Relaxed structures from a DFT study of interstitial H at the C core of the 90° Shockley partial in SiC (F-43m)

They can include metastable forms and reference structures, such as a clean host or a free molecule. Learned potentials proposed many of the starting structures, and made any amorphous part.

The defect in the dipole's cell (C288HSi288, charge +1), relaxed in r2SCAN:
577
Lattice="15.0888 -15.1411 0.0158 16.9147 15.1411 -0.0209 0 0 12.3218" pbc="T T T"
C 15.712 -12.925 0.015
Si 17.464 -12.284 0.015
C 12.056 -10.411 0.016
C 17.396 -10.398 0.009
Si 13.841 -9.773 0.012
C 8.445 -7.885 0.022
C 13.824 -7.881 0.009
Si 15.609 -7.252 0.006
Si 10.241 -7.238 0.006
C 15.643 -5.363 0.005
Si 22.686 -4.804 0.014
Si 6.601 -4.695 0.014
C 22.725 -2.923 0.011
C 27.831 -2.908 0.005
C 6.525 -2.805 0.009
Si 2.876 -2.196 0.015
Si 14.032 -2.196 0.001
C 2.616 -0.309 0.037
C 14.293 -0.313 0.002
Si 0.817 0.324 0.009
Si 6.053 0.36 0.019
C 16.278 2.212 -0.005
C 27.271 2.163 0.014
Si 29.05 2.84 -0.002
Si 12.825 2.899 -0.002
C 18.154 4.734 -0.001
C 23.552 4.677 0.029
C 12.867 4.765 0.003
Si 25.352 5.33 0.009
Si 14.629 5.378 0
Si 19.949 5.354 0.003
C 9.339 7.239 -0.007
C 14.635 7.258 0.004
C 19.967 7.252 0.003
Si 11.102 7.848 0.014
Si 16.399 7.888 0
Si 21.755 7.887 0.008
C 11.076 9.713 0.04
C 16.361 9.778 -0.002
C 21.731 9.788 -0.001
Si 12.82 10.355 0.001
Si 18.127 10.409 -0.005
C 18.029 12.3 -0.01
Si 14.461 12.909 -0.011
Si 24.48 -2.364 0.137
Si 10.915 0.501 0.137
Si 23.545 2.752 0.056
C 24.957 -0.549 0.499
C 26.434 -0.546 1.131
Si 8.815 0.504 1.167
C 9.41 -2.733 1.45
C 20.032 -10.369 1.531
Si 16.513 -9.768 1.549
C 16.492 -7.883 1.546
C 21.773 -7.887 1.535
Si 18.262 -7.252 1.543
Si 23.543 -7.301 1.546
Si 12.932 -7.249 1.55
C 12.966 -5.35 1.548
C 18.289 -5.371 1.542
Si 20.061 -4.759 1.541
Si 9.367 -4.66 1.51
Si 14.772 -4.727 1.546
C 20.14 -2.874 1.535
C 14.877 -2.836 1.546
Si 21.91 -2.284 1.545
Si 26.93 -2.348 1.543
Si 11.338 -2.15 1.527
Si 16.694 -2.204 1.536
C 22.146 -0.391 1.48
C 16.935 -0.318 1.523
Si 18.758 0.31 1.493
Si 30.191 0.33 1.51
C 3.263 2.228 1.537
C 13.648 2.221 1.539
C 18.962 2.198 1.524
C 8.45 2.318 1.466
Si 20.794 2.803 1.528
Si 4.986 2.902 1.518
Si 10.201 2.946 1.524
Si 15.425 2.851 1.538
C 15.495 4.739 1.54
C 20.848 4.708 1.541
C 10.22 4.795 1.536
Si 6.698 5.398 1.507
Si 11.989 5.38 1.542
Si 17.274 5.369 1.538
C 17.29 7.261 1.54
Si 13.746 7.873 1.544
Si 19.071 7.891 1.54
C 13.71 9.756 1.545
C 19.04 9.788 1.538
Si 15.461 10.395 1.537
Si 20.821 10.43 1.538
C 15.367 12.289 1.529
Si 17.112 12.932 1.528
C 16.889 14.826 1.526
C 13.061 -12.923 1.554
Si 14.83 -12.286 1.555
C 14.743 -10.401 1.553
Si 11.137 -9.795 1.555
C 11.131 -7.884 1.551
Si 7.545 -7.231 1.562
C 23.534 -5.454 1.552
C 7.55 -5.299 1.55
Si 25.28 -4.851 1.616
C 3.824 -2.814 1.559
Si 5.612 -2.145 1.571
C 5.338 -0.258 1.616
C 11.757 -0.299 1.588
Si 3.486 0.343 1.567
Si 13.5 0.329 1.557
C 24.398 2.084 1.649
Si 26.276 2.727 1.554
C 26.252 4.658 1.55
Si 22.654 5.327 1.566
C 11.988 7.245 1.552
C 22.668 7.25 1.55
C 25.237 -3.008 1.696
Si 23.881 0.212 1.828
H 26.309 0.091 2.036
C 9.092 -0.277 2.894
Si 8.602 -2.104 3.023
C 29.346 -0.329 3.049
Si 21.332 0.265 3.015
Si 7.58 2.946 3.015
C 7.581 4.8 3.042
C 15.72 -12.923 3.096
Si 17.473 -12.284 3.097
C 12.063 -10.4 3.096
C 17.398 -10.401 3.089
Si 13.85 -9.766 3.092
Si 19.154 -9.761 3.082
C 8.444 -7.886 3.099
C 13.828 -7.879 3.089
C 19.132 -7.889 3.082
Si 15.612 -7.25 3.086
Si 20.895 -7.277 3.078
Si 10.237 -7.227 3.087
C 15.646 -5.363 3.084
C 20.901 -5.419 3.081
C 10.257 -5.302 3.073
Si 22.665 -4.852 3.086
Si 12.081 -4.701 3.088
Si 17.43 -4.734 3.081
Si 6.653 -4.637 3.096
C 22.67 -3.023 3.082
C 27.842 -2.88 3.093
C 12.164 -2.804 3.096
C 17.532 -2.847 3.078
C 6.646 -2.67 3.094
Si 2.87 -2.199 3.093
Si 14.023 -2.189 3.089
Si 19.32 -2.226 3.073
C 2.627 -0.307 3.092
C 14.296 -0.307 3.109
C 19.543 -0.337 3.053
Si 0.835 0.327 3.076
Si 10.865 0.347 3.091
Si 16.102 0.324 3.082
C 11.016 2.237 3.059
C 16.286 2.213 3.075
C 21.662 2.153 3.09
C 27.287 2.191 3.096
C 5.824 2.35 3.07
Si 18.086 2.841 3.069
Si 12.79 2.855 3.074
Si 29.084 2.867 3.07
C 12.847 4.736 3.081
C 18.16 4.736 3.076
C 23.55 4.674 3.126
Si 25.352 5.33 3.091
Si 9.344 5.397 3.072
Si 14.618 5.364 3.079
Si 19.956 5.358 3.08
C 14.628 7.248 3.082
C 9.338 7.252 3.079
C 19.977 7.264 3.08
Si 11.107 7.846 3.098
Si 16.396 7.882 3.08
Si 21.771 7.905 3.085
C 11.088 9.703 3.122
C 16.359 9.773 3.077
C 21.762 9.828 3.078
Si 12.823 10.36 3.087
Si 18.125 10.406 3.075
C 18.025 12.298 3.068
Si 14.474 12.903 3.068
Si 6.017 0.5 3.218
Si 23.534 2.75 3.177
Si 24.349 -2.357 3.255
Si 27.677 0.409 3.306
C 23.859 -0.517 3.705
Si 8.109 0.509 4.252
C 22.31 -0.504 4.394
C 13.055 -12.929 4.639
Si 14.83 -12.289 4.639
C 14.741 -10.403 4.634
C 20.032 -10.364 4.631
Si 11.155 -9.768 4.64
Si 16.512 -9.769 4.631
C 11.142 -7.868 4.628
C 16.491 -7.885 4.627
C 21.779 -7.88 4.619
Si 18.261 -7.254 4.622
Si 23.547 -7.285 4.634
Si 7.543 -7.23 4.639
Si 12.938 -7.242 4.628
C 18.287 -5.375 4.622
C 23.545 -5.428 4.639
C 7.549 -5.302 4.635
C 12.972 -5.349 4.623
Si 20.059 -4.768 4.619
Si 9.364 -4.661 4.625
Si 14.775 -4.727 4.624
C 20.134 -2.893 4.616
C 3.807 -2.832 4.627
C 14.884 -2.839 4.622
C 9.402 -2.735 4.621
Si 21.904 -2.331 4.604
Si 26.968 -2.287 4.638
Si 16.695 -2.203 4.618
Si 5.577 -2.146 4.631
C 26.75 -0.383 4.588
C 16.936 -0.318 4.618
Si 13.435 0.341 4.646
Si 18.736 0.315 4.598
Si 30.219 0.324 4.628
C 3.257 2.229 4.627
C 13.637 2.222 4.618
C 18.95 2.205 4.612
C 8.44 2.319 4.55
Si 15.422 2.848 4.614
Si 20.774 2.82 4.615
Si 4.983 2.909 4.623
Si 10.196 2.9 4.597
C 15.493 4.736 4.618
C 20.841 4.719 4.624
C 26.284 4.719 4.63
C 10.217 4.767 4.607
Si 22.647 5.34 4.647
Si 6.701 5.399 4.593
Si 11.984 5.37 4.623
Si 17.274 5.365 4.617
C 11.987 7.237 4.634
C 17.289 7.257 4.619
C 22.665 7.257 4.63
Si 13.746 7.868 4.623
Si 19.069 7.886 4.62
C 13.714 9.749 4.623
C 19.036 9.78 4.615
Si 15.464 10.393 4.618
Si 20.816 10.421 4.616
C 15.372 12.288 4.61
Si 17.119 12.927 4.61
C 16.916 14.824 4.601
Si 25.3 -4.828 4.678
C 25.281 -2.967 4.729
Si 11.295 -2.153 4.651
C 5.165 -0.284 4.685
C 11.575 -0.269 4.694
Si 3.424 0.335 4.652
C 24.565 2.144 4.737
Si 26.335 2.83 4.67
Si 24.98 0.269 4.95
C 7.826 -0.285 5.962
Si 21.506 0.26 6.038
Si 19.332 -2.221 6.147
Si 8.32 -2.138 6.095
C 19.63 -0.338 6.095
C 29.371 -0.335 6.147
Si 16.09 0.324 6.149
Si 27.579 0.273 6.142
C 21.691 2.158 6.131
C 5.876 2.255 6.147
Si 7.59 2.933 6.103
C 7.58 4.789 6.127
Si 9.345 5.385 6.146
C 15.717 -12.925 6.181
Si 17.468 -12.282 6.179
C 12.058 -10.409 6.178
C 17.398 -10.396 6.172
Si 13.843 -9.771 6.177
Si 19.152 -9.742 6.164
C 8.443 -7.878 6.181
C 13.825 -7.88 6.17
C 19.138 -7.869 6.163
Si 15.611 -7.251 6.168
Si 20.907 -7.256 6.16
Si 10.241 -7.235 6.169
C 15.644 -5.362 6.166
C 20.927 -5.382 6.163
C 10.272 -5.326 6.153
Si 22.698 -4.79 6.178
Si 6.601 -4.694 6.175
Si 12.09 -4.712 6.164
Si 17.431 -4.733 6.162
C 22.752 -2.903 6.176
C 27.849 -2.916 6.171
C 6.524 -2.804 6.17
C 12.194 -2.822 6.161
C 17.536 -2.844 6.158
Si 2.879 -2.197 6.178
Si 14.032 -2.196 6.162
C 2.624 -0.309 6.202
C 14.293 -0.313 6.162
Si 0.831 0.325 6.184
Si 6.053 0.36 6.181
C 16.278 2.213 6.156
C 27.275 2.163 6.183
C 11.072 2.346 6.152
Si 18.079 2.844 6.151
Si 23.54 2.761 6.225
Si 29.054 2.843 6.172
Si 12.825 2.899 6.158
C 18.154 4.735 6.159
C 23.55 4.684 6.188
C 12.868 4.765 6.163
Si 25.349 5.34 6.174
Si 14.629 5.378 6.16
Si 19.949 5.355 6.163
C 9.341 7.241 6.154
C 14.635 7.258 6.163
C 19.966 7.253 6.163
Si 11.104 7.849 6.176
Si 16.4 7.887 6.16
Si 21.755 7.888 6.168
C 11.081 9.715 6.202
C 16.363 9.776 6.159
C 21.731 9.789 6.159
Si 12.828 10.351 6.166
Si 18.129 10.407 6.157
C 18.032 12.298 6.153
Si 14.476 12.904 6.155
Si 24.518 -2.327 6.322
Si 10.914 0.501 6.298
C 25.051 -0.5 6.756
Si 8.815 0.504 7.328
C 26.578 -0.498 7.488
C 9.41 -2.732 7.611
C 22.161 -0.383 7.634
C 8.45 2.318 7.627
C 13.058 -12.933 7.719
Si 14.822 -12.291 7.721
C 14.741 -10.404 7.714
C 20.033 -10.368 7.692
Si 11.133 -9.797 7.72
Si 16.51 -9.769 7.711
C 11.131 -7.884 7.711
C 16.492 -7.884 7.707
C 21.776 -7.884 7.696
Si 18.262 -7.251 7.704
Si 23.546 -7.298 7.707
Si 7.544 -7.227 7.724
Si 12.931 -7.25 7.711
C 12.966 -5.351 7.709
C 18.29 -5.37 7.702
C 23.541 -5.449 7.714
C 7.55 -5.297 7.711
Si 20.064 -4.756 7.702
Si 9.367 -4.659 7.672
Si 14.771 -4.727 7.707
C 20.145 -2.871 7.694
C 3.825 -2.814 7.721
C 14.877 -2.836 7.707
Si 21.917 -2.275 7.704
Si 26.96 -2.336 7.717
Si 11.338 -2.15 7.688
Si 16.693 -2.203 7.697
Si 5.612 -2.145 7.733
C 11.756 -0.299 7.749
C 16.934 -0.317 7.683
Si 3.488 0.343 7.733
Si 13.5 0.329 7.718
Si 18.757 0.311 7.653
Si 30.187 0.315 7.695
C 3.264 2.228 7.7
C 13.648 2.221 7.7
C 18.96 2.2 7.685
Si 26.264 2.736 7.725
Si 20.792 2.805 7.69
Si 4.987 2.903 7.68
Si 10.201 2.945 7.684
Si 15.425 2.851 7.699
C 15.495 4.739 7.7
C 20.847 4.71 7.701
C 26.244 4.67 7.705
C 10.221 4.794 7.697
Si 22.652 5.331 7.728
Si 6.699 5.399 7.668
Si 11.99 5.379 7.702
Si 17.274 5.369 7.7
C 11.989 7.243 7.713
C 17.29 7.26 7.701
C 22.667 7.253 7.711
Si 13.747 7.871 7.706
Si 19.071 7.89 7.702
C 13.714 9.75 7.708
C 19.04 9.787 7.7
Si 15.463 10.393 7.7
Si 20.822 10.43 7.699
C 15.372 12.281 7.692
Si 17.113 12.929 7.692
C 16.893 14.822 7.69
Si 25.288 -4.845 7.779
C 5.339 -0.258 7.779
C 24.382 2.107 7.811
C 25.26 -2.999 7.864
Si 23.904 0.231 8.011
C 9.092 -0.277 9.055
Si 27.4 0.269 9.123
Si 19.152 -9.762 9.243
C 13.824 -7.886 9.249
C 19.131 -7.89 9.243
Si 15.609 -7.255 9.247
Si 20.894 -7.278 9.239
Si 10.236 -7.227 9.248
C 15.644 -5.366 9.244
C 20.9 -5.42 9.241
C 10.256 -5.302 9.234
Si 22.664 -4.853 9.246
Si 12.08 -4.702 9.249
Si 17.429 -4.736 9.241
C 22.668 -3.027 9.238
C 17.531 -2.848 9.237
Si 14.022 -2.19 9.25
Si 19.318 -2.225 9.231
Si 8.602 -2.104 9.184
C 19.542 -0.336 9.21
C 29.276 -0.335 9.184
Si 0.827 0.324 9.243
Si 16.102 0.324 9.243
Si 21.333 0.266 9.168
C 11.016 2.237 9.22
C 16.286 2.213 9.236
C 27.245 2.166 9.232
C 5.825 2.35 9.232
Si 18.086 2.841 9.231
Si 29.035 2.825 9.23
Si 7.581 2.945 9.176
Si 12.79 2.854 9.235
C 12.847 4.735 9.242
C 18.159 4.736 9.237
C 7.581 4.799 9.202
Si 9.343 5.396 9.232
Si 14.618 5.363 9.241
Si 19.956 5.358 9.242
C 9.338 7.25 9.239
C 14.628 7.246 9.244
C 19.977 7.264 9.242
Si 16.395 7.882 9.242
Si 21.771 7.905 9.248
C 16.358 9.772 9.241
C 21.762 9.828 9.24
Si 18.124 10.406 9.238
C 18.024 12.296 9.233
Si 14.463 12.915 9.223
C 15.717 -12.926 9.258
Si 17.469 -12.286 9.259
C 12.052 -10.42 9.255
C 17.396 -10.403 9.251
Si 13.837 -9.778 9.253
C 8.442 -7.883 9.261
Si 6.652 -4.637 9.258
C 27.845 -2.904 9.261
C 12.164 -2.805 9.257
C 6.646 -2.671 9.256
Si 2.868 -2.199 9.256
C 2.624 -0.308 9.256
C 14.296 -0.307 9.27
Si 10.865 0.347 9.252
C 21.657 2.154 9.251
Si 23.526 2.76 9.338
C 23.546 4.682 9.288
Si 25.35 5.333 9.252
Si 11.106 7.842 9.258
C 11.089 9.695 9.282
Si 12.824 10.354 9.252
Si 24.346 -2.356 9.409
Si 6.017 0.499 9.38
C 23.832 -0.521 9.845
Si 8.109 0.509 10.414
C 22.299 -0.511 10.549
C 26.717 -0.379 10.687
Si 30.151 0.311 10.743
C 8.44 2.319 10.711
C 13.038 -12.937 10.793
Si 14.813 -12.297 10.795
C 14.735 -10.409 10.794
C 20.03 -10.366 10.792
Si 11.15 -9.776 10.794
Si 16.506 -9.773 10.79
C 11.14 -7.872 10.787
C 16.487 -7.888 10.788
C 21.776 -7.884 10.779
Si 18.258 -7.257 10.783
Si 23.544 -7.29 10.794
Si 7.544 -7.232 10.802
Si 12.936 -7.245 10.788
C 12.971 -5.351 10.784
C 18.283 -5.378 10.782
C 23.539 -5.436 10.799
C 7.55 -5.303 10.797
Si 20.054 -4.772 10.779
Si 25.294 -4.837 10.833
Si 9.364 -4.662 10.786
Si 14.774 -4.729 10.784
C 20.126 -2.897 10.773
C 3.807 -2.833 10.789
C 14.883 -2.84 10.783
C 9.402 -2.735 10.782
Si 21.894 -2.338 10.758
Si 26.946 -2.276 10.783
Si 11.295 -2.153 10.812
Si 16.695 -2.204 10.778
Si 5.576 -2.146 10.793
C 5.164 -0.284 10.847
C 16.936 -0.319 10.778
Si 3.423 0.334 10.813
Si 13.436 0.34 10.807
Si 18.736 0.314 10.757
C 3.256 2.228 10.787
C 13.637 2.222 10.78
C 18.949 2.204 10.774
Si 15.423 2.847 10.776
Si 20.774 2.818 10.777
Si 26.333 2.811 10.799
Si 4.982 2.908 10.783
Si 10.196 2.9 10.758
C 15.493 4.736 10.78
C 20.84 4.718 10.787
C 26.28 4.711 10.788
C 10.216 4.766 10.768
Si 22.646 5.34 10.81
Si 6.7 5.396 10.753
Si 11.984 5.368 10.784
Si 17.274 5.365 10.779
C 11.986 7.235 10.795
C 17.289 7.257 10.781
C 22.665 7.257 10.793
Si 13.745 7.866 10.786
Si 19.069 7.886 10.782
C 13.713 9.745 10.787
C 19.036 9.78 10.777
Si 15.46 10.396 10.779
Si 20.815 10.421 10.778
C 15.363 12.29 10.771
Si 17.108 12.931 10.77
C 16.884 14.825 10.756
C 25.267 -2.985 10.881
C 11.575 -0.269 10.855
C 24.554 2.138 10.889
Si 24.954 0.253 11.059
C 7.826 -0.286 12.124
Si 21.501 0.255 12.196
Si 27.553 0.284 12.199
Si 19.15 -9.745 12.324
C 19.134 -7.873 12.324
Si 20.902 -7.262 12.32
C 20.917 -5.391 12.323
C 10.271 -5.328 12.314
Si 12.09 -4.713 12.324
Si 17.43 -4.735 12.323
C 12.194 -2.823 12.322
C 17.534 -2.846 12.319
Si 19.33 -2.224 12.307
Si 8.32 -2.138 12.256
C 19.629 -0.341 12.255
C 29.341 -0.334 12.308
Si 16.091 0.323 12.31
C 21.693 2.153 12.294
C 5.875 2.254 12.308
C 11.072 2.346 12.313
Si 18.079 2.843 12.313
Si 7.59 2.932 12.263
C 7.579 4.787 12.288
Si 9.345 5.383 12.306
